Calculated properties

We ran r²SCAN+rVV10 on a gain peak (mostly the symmetric N-H stretch of weakly hydrogen-bonded NH2 bonded to Si) in the infrared difference spectrum (after less before, reacting groups only, field normal to the surface, 20 cm-1 line width) of the step N-H* + MoO2Cl2 → N-MoO2Cl* + HCl on Si(100)-2×1 saturated with one NH2 and one H per dimer (NH2 groups aligned on one side of the row) (1.2 nm² cell) (remark: the product may have lower forms) and found that its harm. freq. is 3503 cm-1.
We ran HSE06 at r²SCAN's lattice on interstitial O next to interstitial O in α-quartz SiO2 (space group P3221) (charge 0, C1 symmetry, local vibrational mode: the only one, mainly a stretch of O-O) (remark: its lab check passed, but had no case like this) and found that its harm. freq. is 1748 cm-1.